First-principles data

* Ni12AlAgCu2 (P-1): PBEsol+DMFT theoretical bandgap energy 0.00 eV
* Cu3Ge (I4/mmm): HSE06 electronic DOS in a window of about ±0.2 eV centered on the Fermi energy 0.198 states/eV per atom, average vF 10.75 10⁵ m/s